ωB97X-D3(BJ) predicts that gaseous FeCp⁺ (quintet, cation of: (cyclopentadienyl)iron) has a shortest centre–ligand Fe–C bond distance of 2.148 Å and a maximum centre-to-ligand Fe–C distance of 2.229 Å.
ωB97X-D3(BJ) gives gaseous Fe(CO)3(SMe2)⁻ (doublet, anion of: tricarbonyl(dimethyl sulfide)iron) a shortest centre–ligand Fe–C bond distance of 1.764 Å, a maximum centre-to-ligand Fe–C distance of 1.770 Å, a R_Fe–S of 2.185 Å, a smallest ∠(C–Fe–C) of 100 °, a θ_max(C–Fe–C) of 116 ° and a smallest ∠(C–Fe–S) of 104 °.